[r2SCAN ΔSCF on r2SCAN+rVV10 geometries] bare amorphous Al2O3, surface Al atom (bonded to 5 O, and to O of the adsorbate; 0.9 Å below the adsorbate-free surface's top heavy atom) beside intact adsorbed acetylacetone (enol), coverage 0.90 per nm² (remark: one small patch, and a learned potential made the glass; at best metastable, as a reacted form is lower): Al 2p3/2 binding energy shift relative to the substrate peak = 0.23 eV, initial-state contribution to the Al 2p3/2 core-level shift relative to the substrate peak = 0.12 eV, final-state term of ΔEB(Al 2p3/2) relative to the substrate peak = 0.11 eV